Simulation summary

We ran r2SCAN on Gd$_3$FeGaS$_7$ [P6$_3$] and found that its magnetic moment is 0.58 μB per atom.

When Ba3SrAm2Ir2O12 [P-4] is calculated with r2SCAN, the magnetic moment is 0.40 μB per atom.

When WFe$_{14}$Si [Cmmm] is calculated with r2SCAN, the magnetic moment is 2.13 μB per atom.

We ran r2SCAN on La$_2$NiN$_3$ [Immm] and found that its magnetic moment is 0.17 μB per atom.

We ran r2SCAN on Mn$_5$Ru$_6$Ge [Cmmm] and found that its magnetic moment is 1.28 μB per atom.

When Ta2NbSe4 [C2/m] is calculated with r2SCAN, the magnetic moment is 0.00 μB per atom.

We ran r2SCAN on Gd(TeO$_3$)F [P2$_1$/m] and found that its magnetic moment is 1.17 μB per atom.

We ran r2SCAN on InZr4S8 [F-43m] and found that its magnetic moment is 0.00 μB per atom.

When CrFeRh$_6$ [P4/mmm] is calculated with r2SCAN, the magnetic moment is 0.28 μB per atom.

When Y$_3$NiIn$_3$Ge$_2$ [P$\bar{6}$2m] is calculated with r2SCAN, the magnetic moment is 0.00 μB per atom.

We ran r2SCAN+U on NiPt$_2$F$_8$ [C2/m] and found that its magnetic moment is 0.00 μB per atom.

We ran r2SCAN+U on NpZr2F11 [Ibam] and found that its magnetic moment is 0.29 μB per atom.